Computed values

Formula & Symmetry & Case & Method & Remark & ΔEf [eV] \\
\hline
monoclinic Nb2NiS6 & C2/m, no. 12 & neutral niobium vacancy, 27-atom cell, μi = μi(pure element) & r2SCAN+rVV10 & - & 6.8 \\
tetragonal Pt12ScMg3 & P4/mmm, no. 123 & neutral scandium antisite on the magnesium site (site 2 of 2), 32-atom cell, μi = μi(pure element) & PET-MAD-S 1.6 (machine-learned potential) & - & -2.0 \\
triclinic H2Pb3O3I2 & P-1, no. 2 & neutral hydrogen vacancy, 40-atom cell, μi = μi(pure element) & DFT (LDA) & doubtful: it includes the strain energy of another functional's geometry & 2.3 \\
Ag4InBi & F-43m & neutral In-on-Bi antisite, 24-atom cell, from the pure elements & DFT (r2SCAN) & doubtful & 0.0 \\
monoclinic AgGeTaO5 & C2/c, no. 15 & neutral hydrogen at an interstitial site, 32-atom cell, μi = μi(pure element) & DFT (r2SCAN) & - & 1.5 \\
In7GaAs7Sb & Cm & neutral As vacancy (site 4 of 5), 32-atom cell, from the pure elements & DFT (r2SCAN) & - & 2.8 \\
monoclinic Sc4PAsBi2 & P2/m, no. 10 & neutral scandium vacancy (next to 2 As, 3 Bi and 1 P), 32-atom cell, μi = μi(pure element) & DFT (r2SCAN) & - & 3.6 \\
trigonal AlIn2PAs2 & P-3m1, no. 164 & neutral arsenic vacancy, 24-atom cell, μi = μi(pure element) & SevenNet-l3i5 (machine-learned potential) & - & 0.5 \\
trigonal Al2CrHf3C2 & P3m1, no. 156 & neutral nitrogen at an interstitial site, 32-atom cell, μi = μi(pure element) & DFT-PBEsol & - & -1.9 \\
rhombohedral Ni3RuSi4 & R3, no. 146 & neutral silicon vacancy (next to 5 Ni, 2 Ru and 6 Si), 32-atom cell, μi = μi(pure element) & PET-OMat-S (machine-learned potential) & - & 0.4 \\
hexagonal Al2RuHf6 & P-62m, no. 189 & neutral aluminum vacancy, 27-atom cell, μi = μi(pure element) & AM05 & doubtful: it includes the strain energy of another functional's geometry & 3.2 \\
monoclinic Hg2TeBr3 & P2_1/c, no. 14 & neutral tellurium antisite on the mercury site (4-fold site), 24-atom cell, μi = μi(pure element) & HSE06+D3(BJ) & doubtful: it includes the strain energy of another functional's geometry & 1.4 \\